Calculated properties

## SnBi2ZrO6 [R3]
hybrid DFT (HSE06) results
lattice parameter a: 6.037 Å
cell length c: 14.60 Å
mass per unit volume: 7.825 g/cm3